{"formula": "3C-SiC:Te (F-43m, [Te] = 3.0×10²¹ cm⁻³, 6.25% of C sites)", "case": "neutral dopants in a periodic supercell, undoped r2SCAN lattice parameters, without SOC", "xc": "HSE06 on r²SCAN geometries", "remark": "not checked against measurements", "Fermi energy above the conduction band edge for jellium doping of the pure host to the same electron density [eV]": 1.521}
{"formula": "InGaZnO4 in the R3m structure with 11.1% Ge occupancy of the In positions (dopant density 1.4×10²¹ cm⁻³)", "case": "Ga/Zn layer-ordered crystal, periodic neutral dopants, pristine r2SCAN cell, no SOC", "xc": "r2SCAN", "remark": "not checked against measurements", "Fermi energy referenced to the CBM (RBA, dopant-free host, same electron density) [eV]": 1.338, "density of states at the Fermi energy for a rigid-band model of the pristine host with equal electron density [per eV per cm³]": 2.1e+21}
{"formula": "SiGe (space group F-43m) doped with 3.7×10²⁰ cm⁻³ Sb occupying 1.56% of the Si sublattice", "case": "long-range-ordered alloy, regularly spaced neutral dopants, constrained to the pristine r2SCAN cell, no SO coupling", "xc": "r2SCAN", "remark": "not checked against measurements", "EF − EC [eV]": 0.147}
{"formula": "InGaZnO4 in the R3m structure with 25% Hf occupancy of the Ga positions (dopant density 3.1×10²¹ cm⁻³)", "case": "Ga/Zn layer-ordered crystal, periodic neutral dopants, pristine r2SCAN cell, no SOC", "xc": "HSE06 on r²SCAN geometries", "remark": "not checked against measurements", "Fermi energy referenced to the CBM (RBA, dopant-free host, same electron density) [eV]": 2.006, "density of states at the Fermi energy for a rigid-band model of the pristine host with equal electron density [per eV per cm³]": 3.2e+21}
{"formula": "4H polytype of SiC (P6₃mc) in which phosphorus occupies 0.781% of the silicon sites (3.8×10²⁰ dopants per cm³)", "case": "neutral dopant in a periodic supercell, quasi-cubic site with 4 C neighbors, undoped r2SCAN lattice parameters, 3m site symmetry, without SOC", "xc": "LAK on r²SCAN geometries", "remark": "not checked against measurements; another form is close in energy, and other methods may prefer it", "EF − EC [eV]": 0.203}
{"formula": "Lu-doped ZnO (P63mc, 2.78% of Zn sites substituted, 1.2×10²¹ cm⁻³)", "case": "neutral dopants in a periodic supercell, undoped r2SCAN lattice parameters, without SOC", "xc": "TASK on r²SCAN geometries", "remark": "not checked against measurements", "EF − EC [eV]": 1.129}
{"formula": "Sn-doped β-Ga2O3 (C2/m, 8.33% of Ga sites substituted, 3.2×10²¹ cm⁻³)", "case": "periodic neutral impurity centers of C1h symmetry, 6 O in the first coordination shell, pristine r2SCAN lattice vectors, non-SOC calculation", "xc": "r2SCAN", "remark": "not checked against measurements", "Fermi energy referenced to the CBM (RBA, dopant-free host, same electron density) [eV]": 1.895, "density of states at the Fermi energy for a rigid-band model of the pristine host with equal electron density [per eV per cm³]": 3.6e+21}
{"formula": "SnO2 (P42/mnm) with a substitutional chlorine concentration of 1.7×10²¹ cm⁻³ (3.12% of the oxygen positions)", "case": "neutral dopant superlattice, r2SCAN cell parameters of the undoped host, mm2 (C2v) symmetry at the dopant, SOC excluded", "xc": "TASK on r²SCAN geometries", "remark": "not checked against measurements; another form is close in energy, and other methods may prefer it", "EF − EC [eV]": 1.461}
{"formula": "InP (F-43m) with S on 3.7% of the P sites (7.3×10²⁰ cm⁻³)", "case": "periodic array of neutral dopants, at the undoped r2SCAN+rVV10 lattice, no spin-orbit coupling", "xc": "HSE06 on r²SCAN geometries", "remark": "not checked against measurements", "Fermi energy referenced to the CBM (RBA, dopant-free host, same electron density) [eV]": 1.006, "density of states at the Fermi energy for a rigid-band model of the pristine host with equal electron density [per eV per cm³]": 4.7e+21}
{"formula": "F-doped ZnO (P63mc, 2.78% of O sites substituted, 1.2×10²¹ cm⁻³)", "case": "neutral dopants in a periodic supercell, undoped r2SCAN lattice parameters, without SOC", "xc": "HSE06 on r²SCAN geometries", "remark": "not checked against measurements", "EF − EC [eV]": 1.196}
{"formula": "P6_3mc ZnO with a substitutional In_Zn concentration of 8.8×10²⁰ cm⁻³ (2.08% of Zn sites)", "case": "neutral dopants in a periodic supercell, undoped r2SCAN lattice parameters, without SOC", "xc": "HSE06 on r²SCAN geometries", "remark": "not checked against measurements", "Fermi energy referenced to the CBM (RBA, dopant-free host, same electron density) [eV]": 1.011, "density of states at the Fermi energy for a rigid-band model of the pristine host with equal electron density [per eV per cm³]": 1.7e+21}
{"formula": "β polymorph of Ga2O3 (C2/m) with 9.5×10²⁰ chlorine atoms per cm³ in place of 1.67% of its oxygen atoms", "case": "periodic array of neutral dopants, site beside 3 Ga (1 of them tetrahedral), at the undoped r2SCAN lattice, no spin-orbit coupling", "xc": "LAK on r²SCAN geometries", "remark": "not checked against measurements", "EF − EC [eV]": 1.015}
{"formula": "4H-SiC (P63mc) with As on 0.781% of the C sites (3.8×10²⁰ cm⁻³)", "case": "periodic array of neutral dopants, site beside 4 Si (hexagonal), at the undoped r2SCAN lattice, site symmetry 3m, no spin-orbit coupling", "xc": "r2SCAN", "remark": "not checked against measurements; another form is close in energy, and other methods may prefer it", "Fermi energy above the conduction band edge for jellium doping of the pure host to the same electron density [eV]": 0.212}
{"formula": "InAs (F-43m) with Si on 1.56% of the In sites (2.8×10²⁰ cm⁻³)", "case": "periodic array of neutral dopants, at the undoped r2SCAN+rVV10 lattice, no spin-orbit coupling", "xc": "LAK on r²SCAN geometries", "remark": "not checked against measurements; the sampled k-points may miss some valleys", "Fermi energy above the conduction band edge for jellium doping of the pure host to the same electron density [eV]": 1.072}
{"formula": "SiGe (F-43m) with Sb on 0.926% of the Ge sites (2.2×10²⁰ cm⁻³)", "case": "ordered alloy, periodic array of neutral dopants, at the undoped r2SCAN lattice, no spin-orbit coupling", "xc": "LAK on r²SCAN geometries", "remark": "not checked against measurements", "EF − EC [eV]": 0.103}
{"formula": "SiGe (space group F-43m) doped with 7.3×10²⁰ cm⁻³ P occupying 3.12% of the Ge sublattice", "case": "long-range-ordered alloy, regularly spaced neutral dopants, constrained to the pristine r2SCAN cell, no SO coupling", "xc": "TASK on r²SCAN geometries", "remark": "not checked against measurements", "Fermi energy referenced to the CBM (RBA, dopant-free host, same electron density) [eV]": 0.237, "density of states at the Fermi energy for a rigid-band model of the pristine host with equal electron density [per eV per cm³]": 4.6e+21}
{"formula": "In2O3 (cubic, Ia-3) with 6.25% Ti occupancy of the In sublattice (1.9×10²¹ cm⁻³)", "case": "periodic neutral impurity centers of point group 2, first coordination shell of 6 O, pristine r2SCAN lattice vectors, non-SOC calculation", "xc": "LAK on r²SCAN geometries", "remark": "not checked against measurements; another form is close in energy, and other methods may prefer it", "Fermi energy referenced to the CBM (RBA, dopant-free host, same electron density) [eV]": 1.654, "density of states at the Fermi energy for a rigid-band model of the pristine host with equal electron density [per eV per cm³]": 2.4e+21}
{"formula": "InAs (F-43m) with Si on 6.25% of the In sites (1.1×10²¹ cm⁻³)", "case": "periodic array of neutral dopants, at the undoped r2SCAN+rVV10 lattice, no spin-orbit coupling", "xc": "HSE06 on r²SCAN geometries", "remark": "not checked against measurements", "Fermi energy referenced to the CBM (RBA, dopant-free host, same electron density) [eV]": 1.501, "density of states at the Fermi energy for a rigid-band model of the pristine host with equal electron density [per eV per cm³]": 5e+21}
{"formula": "3C-SiC (F-43m) with As on 6.25% of the C sites (3.0×10²¹ cm⁻³)", "case": "periodic array of neutral dopants, at the undoped r2SCAN lattice, no spin-orbit coupling", "xc": "HSE06 on r²SCAN geometries", "remark": "not checked against measurements", "Fermi energy referenced to the CBM (RBA, dopant-free host, same electron density) [eV]": 0.983, "density of states at the Fermi energy for a rigid-band model of the pristine host with equal electron density [per eV per cm³]": 5.4e+21}
{"formula": "Sb-doped Si (Fd-3m, 2.3×10²⁰ cm⁻³, 0.463 at.% substitutional Sb)", "case": "neutral dopants in a periodic supercell, undoped r2SCAN lattice parameters, without SOC", "xc": "r2SCAN", "remark": "not checked against measurements", "EF − EC [eV]": 0.119}
{"formula": "InAs (F-43m) with Se on 6.25% of the As sites (1.1×10²¹ cm⁻³)", "case": "periodic array of neutral dopants, at the undoped r2SCAN+rVV10 lattice, no spin-orbit coupling", "xc": "r2SCAN", "remark": "not checked against measurements; the sampled k-points may miss some valleys", "EF − EC [eV]": 1.441}
{"formula": "3C-SiC (space group F-43m) with 1.56% of the Si atoms replaced by As (7.6×10²⁰ cm⁻³)", "case": "neutral dopants in a periodic supercell, undoped r2SCAN lattice parameters, without SOC", "xc": "HSE06 on r²SCAN geometries", "remark": "not checked against measurements", "EF − EC [eV]": 0.431}
{"formula": "Re-substituted 2H-MoS2 (P63/mmc, 12.5% of the Mo sublattice, 2.3×10²¹ dopants/cm³)", "case": "layered crystal in bulk form, neutral dopant superlattice, r2SCAN+rVV10 cell parameters of the undoped host, SOC excluded", "xc": "TASK on r²SCAN+rVV10 geometries", "remark": "not checked against measurements; the sampled k-points may miss some valleys", "Fermi energy above the conduction band edge for jellium doping of the pure host to the same electron density [eV]": 0.138}
{"formula": "3C-SiC:Sb (F-43m, [Sb] = 1.8×10²¹ cm⁻³, 3.7% of C sites)", "case": "neutral dopants in a periodic supercell, undoped r2SCAN lattice parameters, without SOC", "xc": "r2SCAN", "remark": "not checked against measurements", "EF − EC [eV]": 0.639}